- gallium chromium phosphide (GaCrP) (P-62m, no. 189), under uniaxial strain of +1.6% in the [1-100] direction, other dimensions fixed: RPBE net magnetic moment 0.25 μB per atom
- lithium cobalt fluoride (LiCoF4) (P21/c, no. 14), uniaxially strained by +2% along [100]: DFT-PBE (remark: not the ground state) net magnetic moment 0.67 μB per atom
- SnCuO2 (Imma): rev-vdW-DF2 net magnetic moment 0.08 μB per atom
- Pb2FeTaO6 (P4/mmm): DFT-PBE net magnetic moment 0.41 μB per atom
- Co6TiGe3Si3 (P6mm, no. 183): rSCAN net magnetic moment 0.06 μB per atom
- iron nickel chloride (FeNiCl4) (Cmmm, no. 65): optB88-vdW net magnetic moment 0.38 μB per atom
- chromium nickel selenide (CrNiSe2) (P-3m1, no. 164): hybrid DFT (HSE06) net magnetic moment 0.50 μB per atom
- barium manganese antimonide (BaMn2Sb2) (I4/mmm, no. 139): DFT-PBEsol net magnetic moment 0.00 μB per atom
- Y2Fe2AlSb (Amm2): DFT-PBE net magnetic moment 0.41 μB per atom
- LiMnVF6 (P42nm), -1.5% biaxial strain in the (110) plane: DFT (r2SCAN) net magnetic moment 0.78 μB per atom
- beta-Co: RPBE net magnetic moment 1.70 μB per atom [lab value: saturation moment per atom 1.7 μB (close-packed cubic)]
- Nb-Co compound NbCo (Pm-3m, no. 221): DFT-PBEsol net magnetic moment 0.85 μB per atom